DFT results

Compound	Symmetry	System	Functional	Volume [Å^3/atom]
SnLa$_2$N$_2$S$_2$	P$\bar{6}$m2, hexagonal	P = 2 GPa	r2SCAN meta-GGA	20.1